First-principles data

According to r2SCAN+U, SrAgNiF6 (space group P21/c, #14) has a me* of 5.20 m_0. At the r2SCAN+U+rVV10 level, Li3Tl3CrBr8 (space group C2/m, #12) shows a me* of 2.60 m_0. At the r2SCAN+rVV10 level, AgPd2F11 (space group Ibam, #72) shows a me* of 13.00 m_0. At the r2SCAN+rVV10 level, C4H8ClN (space group P21/c, #14) shows a me* of 2.30 m_0. At the r²SCAN level, BaAl4O7 (space group Pnma) shows a me* of 0.44 m_0. According to r²SCAN, Na2EuSiO4 (space group I-42m, #121) has a me* of 0.44 m_0. At the r²SCAN level, CaPdF4 (space group I-4m2, #119) shows a me* of 2.20 m_0. At the r2SCAN+rVV10 level, NbCl5 (space group P21/c, #14) shows a me* of 25.00 m_0. According to r2SCAN+rVV10, Ga5As3Se3 (space group Pmm2, #25) has a me* of 0.12 m_0. According to r2SCAN+rVV10, C7H8BrNO2 (space group P21/c, #14) has a me* of 3.10 m_0. According to r²SCAN, SrPb(OH)2Br2 (space group Cm) has a me* of 0.64 m_0. According to r2SCAN+U, CaV2(P2O7)2 (space group P-1) has a me* of 37.00 m_0. At the r2SCAN+rVV10 level, K2ErBiTe4 (space group P2/m, #10) shows a me* of 0.28 m_0. According to r²SCAN, K3BiCd2O6 (space group C2/m, #12) has a me* of 0.42 m_0. At the r2SCAN+rVV10 level, CsCdRhBr6 (space group P312, #149) shows a me* of 6.00 m_0. According to r²SCAN, Cu4GeS4 (space group P21/c, #14) has a me* of 0.19 m_0. At the r2SCAN+rVV10 level, InOF (space group Pmmn, #59) shows a me* of 0.30 m_0. At the r2SCAN+rVV10 level, RbCeZnS3 (space group Cmcm, #63) shows a me* of 14.00 m_0. At the r²SCAN level, AgZn2GaO4 (space group I-42m) shows a me* of 0.20 m_0. According to r2SCAN+rVV10, Tl2Y2PaS6 (space group C2/m, #12) has a me* of 2.60 m_0. According to r2SCAN+rVV10, RbScGeSe3 (space group P21/m, #11) has a me* of 0.43 m_0. According to r2SCAN+rVV10, FrSbO3 (space group R-3, #148) has a me* of 0.36 m_0. According to r²SCAN, LiSb3O4I2 (space group Amm2, #38) has a me* of 0.53 m_0. At the r²SCAN level, Pb2GdTaO6 (space group C2/m, #12) shows a me* of 0.37 m_0. At the r2SCAN+rVV10 level, C8H4F4N2O4 (space group C2/c, #15) shows a me* of 8.20 m_0. According to r²SCAN, Ba2RhPaO6 (space group Fm-3m, #225) has a me* of 50.00 m_0. According to r²SCAN, Hf3ZrO8 (space group I-42m) has a me* of 1.20 m_0. At the r2SCAN+rVV10 level, K2PuAl2Sb4 (space group C2/m, #12) shows a me* of 1.60 m_0. At the r²SCAN level, Li2CaGeSe4 (space group I-42m) shows a me* of 0.40 m_0. At the r2SCAN+U level, CoTiF6 (space group C2/m, #12) shows a me* of 14.00 m_0. At the r²SCAN level, EuCuTeF (space group P4/nmm, #129) shows a me* of 0.43 m_0. According to r2SCAN+U+rVV10, Rb3Tl3CoBr8 (space group R-3m, #166) has a me* of 31.00 m_0.